Q: What does r2SCAN+rVV10 give for Ba₂(NO₃)(OH)₃ (space group P6̄2m, #189)?
A: The static dielectric constant is 8.4.

Task: estimate the r²SCAN result for Li₂ZnSe₂ (space group P2/m, #10).
Answer: net magnetic moment μ 0.00 μ_B/atom

Q: What does r²SCAN give for SnP (space group I4mm, #107)?
A: The intrinsic (phonon-limited) resistivity along the easy transport direction at 300 K is 6.07 micro-ohm cm.

Task: estimate the r2SCAN+rVV10 with independent particles and r2SCAN+rVV10's gap, where absorption reaches 1 per μm result for BiSeI (space group Pnma, #62) (remark: by direct transitions alone, 0.07 eV above the indirect gap).
Answer: absorption onset (α = 1 μm⁻¹) 1.88 eV

Q: What does r2SCAN+rVV10, averaged at 300 K give for NiO2 (space group R-3m)?
A: The direction-averaged hole mass is 3.537 m₀.

Task: estimate the r2SCAN+D4 result for ThNF (space group P3̄m1, #164).
Answer: E_form -3.12 eV/atom

Task: estimate the r²SCAN result for InGaSeS (space group P6₃mc, #186).
Answer: m*_DOS,e 0.15 m₀, lightest principal electron mass 0.15 m₀, electron effective mass in the heaviest direction 0.17 m₀, splitting between the lowest and next conduction bands at the conduction band minimum 0.90 eV, valence-band DOS effective mass 0.82 m₀ and minimum eigenvalue of the hole effective-mass tensor 0.15 m₀

Task: estimate the r²SCAN result for Ga₂SnI₄ (space group C2/m, #12).
Answer: clamped-ion permittivity ε∞ computed with the r2SCAN functional 8.01